Calculated properties

We ran PBEsol on orthorhombic ordered Zr₀.₅Ti₀.₅Si(010) surface [Pmn2₁] (13.5 Å thick layer) (remark: doubtful: it includes the strain energy of another functional's geometry) and found that its surface energy is 2.73 J/m². We ran PBE on the (111) surface of cubic SrF2 [Fm-3m] (13.5 Å film) and found that its mean distance to the closest neighbouring atom is 2.524 Å, its film thickness (nucleus to nucleus) is 11.80 Å and its minimum interatomic distance is 2.517 Å. When Fe2VN3 [P3m1] is calculated with PBEsol, the lattice constant a is 2.994 Å and the unit-cell parameter c is 7.392 Å. We ran WC on the (010) surface of TiPtNiAl3 [Amm2] (7.8 Å film) and found that its density of states N(E) averaged over approximately EF ± 0.2 eV is 0.618 states/eV per atom. When the (10-10) surface of BaCl2 [P-62m] (20.8 Å film) is calculated with PBEsol, the calculated minimum vertical band gap is 4.492 eV. We ran PBE+D3(BJ) on hexagonal MoWS₂Se₂ [P-6m2] and found that its lattice constant a is 3.210 Å and its unit-cell parameter c is 12.45 Å. When L12 Al₃Li(111) surface (16.3 Å thick layer) is calculated with r²SCAN (remark: doubtful), the density of states N(E) averaged over approximately EF ± 0.2 eV is 0.381 states/eV per atom. When a 2D sheet of monoclinic ReTaS₄ [Pm] (N = 2 layers) is calculated with LDA (remark: doubtful), the electron affinity χ is 4.48 eV. We ran LDA on YScTaNbO8 [P2] and found that its calculated bandgap is 3.70 eV. When a 2D sheet of monoclinic HfSeTe [P2/m] (1 ML) is calculated with PBE+D3(BJ), the WF is 4.85 eV. When orthorhombic Al₄CuAu(110) surface [Cmme] (11.0 Å thick layer) is calculated with PBEsol, the surface energy is 1.04 J/m². When monoclinic Ni₃Pt₅CoFe₃ [P2/m] is calculated with MACE-MPA-0 (machine-learned potential), the Voigt–Reuss–Hill shear modulus is 91.38 GPa and the VRH Young's modulus is 240.1 GPa. We ran PET-OMat-S (machine-learned potential) on the (11-20) surface of RuIrSi4 [R-3m] (4.0 Å film) and found that its surface energy is 1.24 J/m². When orthorhombic MoTiSi₄ [F222] is calculated with LDA, the density of states N(E) averaged over approximately EF ± 0.2 eV is 0.359 states/eV per atom. When a neutral Al-on-In antisite (site 3 of 4) in In4AlP4As [Cm] (30-atom cell) is calculated with PBEsol, the mean outward relaxation of the nearest neighbours around the defect is -0.136 Å and the maximum host-atom displacement is 0.160 Å. We ran PBE+D3(BJ) on a 2D sheet of tetragonal NdOI [P4/nmm] (1 ML) and found that its mean distance to the closest neighbouring atom is 2.686 Å, its thickness d from the bottommost to the topmost atom is 6.051 Å and its lattice constant a is 4.035 Å.